Computed values

Compound & Symmetry & Case & Theory & Remark & WF [eV] \\
\hline
VIr2Zn & P4/mmm & (110) surface, 5.9 Å film & HSE06 & - & 4.99 \\
Ti2SbTe2 & R-3m & sheet, 1 layer & LDA & - & 4.98 \\
InGaSSe(100) & P2/m, no. 10 & 9.4 Å thick film & PBEsol & - & 4.65 \\
Pt3CuAl2 & P4/mmm & (110) surface, 8.0 Å film & r²SCAN+SOC & - & 4.97 \\
RuIr$_4$Co$_3$(110) & P4/mmm, no. 123 & 5.6 Å thick film & N12 & doubtful & 4.84 \\
TaNi$_5$(100) & C2/m, no. 12 & 15.2 Å thick film & r2SCAN & - & 4.66 \\
MgAgCuIn(110) & F$\bar{4}$3m, no. 216 & 6.9 Å thick film & TM & doubtful: the cells may differ in a second way, such as a distortion that only some of them made, so their differences needn't come from the stated change & 4.30 \\
CrMnSb$_2$O$_8$(010) & Cmmm, no. 65 & 9.9 Å thick film & PBEsol & not the ground state & 5.74 \\
Ag2ClF2 & Fddd & (001) surface, 9.5 Å film & r2SCAN & - & 6.53 \\
TiMoN & I41md & (110) surface, 5.9 Å film & LDA & - & 3.84 \\
MnFe$_3$Co$_3$(11$\bar{2}$0) & R3m, no. 160 & 4.9 Å thick film & PBEsol & doubtful & 4.29 \\
ZrTiZnGa(100) & I$\bar{4}$m2, no. 119 & 4.1 Å thick film & PBEsol & - & 3.77 \\
MgPd$_2$(001) & Pnma, no. 62 & 16.2 Å thick film & HSE06 & - & 4.04 \\
Ti$_2$MnTe$_6$ & - & arsenic-on-tellurium substitution (next to 2 Mn and 1 Ti) in a sheet, 1-in-18 replacement & mBEEF & doubtful & 5.17 \\
Sc$_2$Co$_3$Si(10$\bar{1}$0) & P6$_3$/mmc, no. 194 & 12.9 Å thick film & LDA & - & 3.68 \\
CoNi$_4$Cu(101) & P4/mmm, no. 123 & 7.2 Å thick film & r2SCAN & - & 4.40 \\
Hf$_2$MoSi$_2$(101) & P4/mbm, no. 127 & 11.4 Å thick film & optB88-vdW & - & 3.69 \\
Ru$_5$Ni$_2$(11$\bar{2}$0) & R$\bar{3}$m, no. 166 & 4.0 Å thick film & PBEsol & - & 4.48 \\
Y$_3$C$_2$ & - & (11$\bar{2}$0)-oriented film, with a thickness of about 7 Å & rVV10 & - & 2.86 \\
CaPtPdGa$_2$(100) & P4/nmm, no. 129 & 8.2 Å thick film & HISS & - & 3.70 \\
ordered Hf$_{0.75}$Ti$_{0.25}$Se$_2$ & - & neutral hafnium vacancy (site 2 of 2) in a sheet, 36 atoms per supercell & HSE06 & - & 6.34 \\
YNi$_2$Al$_2$(100) & I4/mmm, no. 139 & 7.9 Å thick film & HSE12s+SOC & - & 3.92 \\
Ta5W4Pt & P4/mmm & (101) surface, 12.7 Å film & r2SCAN & - & 3.94 \\
ordered PtGe$_{0.5}$Sn$_{0.5}$(100) & Pmmn, no. 59 & 4.0 Å thick film & LDA & - & 4.88 \\
SrCuNiP$_2$(100) & I$\bar{4}$m2, no. 119 & 12.0 Å thick film & HSEsol & - & 3.50 \\
Sr2SnSb2 & P4/mbm & (100) surface, 8.2 Å film & r2SCAN & - & 2.66 \\
TaPd(100) & P4/nmm, no. 129 & 4.9 Å thick film & MS1 & - & 4.09 \\
ScAu$_5$(010) & C2/m, no. 12 & 6.1 Å thick film & PBEsol & - & 4.65 \\
Fe$_9$Ge(010) & C2/m, no. 12 & 7.9 Å thick film & HSE06 & - & 4.57 \\
Mg3RhAg2 & P4/mmm & (101) surface, 9.1 Å film & r2SCAN & - & 3.75 \\
Mn$_2$Co$_4$Ga$_2$C(101) & I4/mmm, no. 139 & 12.6 Å thick film & PBEsol & - & 4.95 \\
HfGe2 & P6222 & (0001) surface, 7.0 Å film & HSE06 & - & 3.76 \\